First-principles data

- AsHO₃ (P2₁/c): diffusion Monte Carlo on cohesion (with LDA's fixed nodes) DMC cohesive energy 3.965 eV per atom
- chalcopyrite-type LiN₂P: diffusion Monte Carlo on cohesion (with LDA's fixed nodes) DMC cohesive energy 4.62 eV per atom